Calculated properties

r2SCAN, with independent particles run on cubic LiTl in Fd-3m, no. 227 finished: optical constant k of the film at 193 nm = 1.62, refractive index n of the film at 193 nm = 0.42, film thickness required to reach an optical density of 3 at 193 nm = 74 nm
r2SCAN, with independent particles run on gupeiite (triiron silicide) finished: optical constant k of the film at 193 nm = 1.74, refractive index n of the film at 193 nm = 2.11, film thickness required to reach an optical density of 3 at 193 nm = 60 nm
r2SCAN with the gap of HSE06, with independent particles run on Ba3V2O8 in R-3m finished: optical constant k of the film at 193 nm = 0.60, refractive index n of the film at 193 nm = 2.07
r2SCAN, with independent particles run on orthorhombic Ba4ZnO in Cmcm, no. 63 finished: optical constant k of the film at 193 nm = 0.78, refractive index n of the film at 193 nm = 0.88
r2SCAN, with independent particles run on Sr2RhO4 in I41/acd finished: optical constant k of the film at 193 nm = 1.08, refractive index n of the film at 193 nm = 1.47, film thickness required to reach an optical density of 3 at 193 nm = 101 nm
r2SCAN+D4 with the gap of HSE06, with independent particles run on Ge2As2Te5 in P-3m1 finished: optical constant k of the film at 193 nm = 1.24, refractive index n of the film at 193 nm = 1.16
r2SCAN, with independent particles run on cubic BiPtSe in P213, no. 198 finished: optical constant k of the film at 193 nm = 2.05, refractive index n of the film at 193 nm = 1.51, film thickness required to reach an optical density of 3 at 193 nm = 53 nm
r2SCAN with the gap of HSE06, with independent particles run on La6Al11NbO28 in C2 finished: optical constant k of the film at 193 nm = 0.22, refractive index n of the film at 193 nm = 2.17
r2SCAN+U with the gap of HSE06, with independent particles run on monoclinic LiCrGe2O6 in C2/c, no. 15 finished: optical constant k of the film at 193 nm = 0.21, refractive index n of the film at 193 nm = 2.35
r2SCAN+U, with independent particles run on triclinic NiV11O18 in P1, no. 1 finished: optical constant k of the film at 193 nm = 1.10, refractive index n of the film at 193 nm = 2.62
r2SCAN, with independent particles run on hexagonal TmPtAs in P63/mmc, no. 194 finished: optical constant k of the film at 193 nm = 1.81, refractive index n of the film at 193 nm = 2.09, film thickness required to reach an optical density of 3 at 193 nm = 58 nm
r2SCAN+rVV10 with the gap of HSE06, with independent particles run on orthorhombic Pb3GeS4 in Pmn21, no. 31 finished: optical constant k of the film at 193 nm = 2.00, refractive index n of the film at 193 nm = 1.14
r2SCAN+rVV10, with independent particles run on rhombohedral In2BiTe in R-3m, no. 166 finished: optical constant k of the film at 193 nm = 1.81, refractive index n of the film at 193 nm = 1.13
r2SCAN, with independent particles run on orthorhombic Tb2Rh3Sn5 in Cmc21, no. 36 finished: optical constant k of the film at 193 nm = 2.33, refractive index n of the film at 193 nm = 1.51
r2SCAN+U with the gap of HSE06, with independent particles run on CaV13O18 in P1 finished: optical constant k of the film at 193 nm = 0.44, refractive index n of the film at 193 nm = 2.18
r2SCAN, with independent particles run on hexagonal PrAuCd in P-62m, no. 189 finished: optical constant k of the film at 193 nm = 1.63, refractive index n of the film at 193 nm = 1.17